PBEsol on r2SCAN geometries gives dissolved Ni in TaN in P-6m2 (rich limits set by the pure elements or spontaneous vacancies, ignoring other compounds) (remark: the same calculation in r2SCAN missed its lab check; may not be converged with the cell's size; this route is in doubt) an equilibrium activation energy Q for diffusion via N vacancies in the Ta-rich limit, measured from its lowest-energy site of 6.01 eV and an equilibrium E_a for N-vacancy-assisted diffusion from the ground-state site, N-rich of 14.01 eV.
r²SCAN predicts that Pd impurity in TiN (titanium(III) nitride) in Fm-3m (rich limits set by the pure elements or spontaneous vacancies, ignoring other compounds) (remark: this method missed its lab check) has an equilibrium activation energy Q for diffusion via N vacancies in the Ti-rich limit, measured from its lowest-energy site of 3.56 eV and an equilibrium E_a for N-vacancy-assisted diffusion from the ground-state site, N-rich of 8.95 eV.